[PET-OMat-S (machine-learned potential)] trigonal CoAuCuSn3 (No. 164), (10-10) slab, 10.6 Å thick film: E_surf = 0.73 J/m^2